Computed values

At the r2SCAN+rVV10 level, an S vacancy near the interface of amorphous HfO2 on monolayer MoS2 (1.5 Å into the monolayer MoS2 from interface 2, total charge 0, reaction: the S vacancy + H2 → 2 H on its cations) (remark: one path at one site in one model; a lower spin state wasn't relaxed; only H's modes are counted; not checked against measurements) shows a ΔE_ZPE‡ (forward, H) of -0.036 eV, a zero-point energy of the transition state minus that of the reactant state, with deuterium of -0.025 eV, a zero-point energy correction to the reverse barrier for hydrogen of -0.025 eV, a zero-point energy correction to the reverse barrier for deuterium of -0.018 eV, a zero-point energy correction to the reaction energy, with hydrogen of -0.011 eV and a change in reaction energy due to zero-point energy, deuterated of -0.007 eV.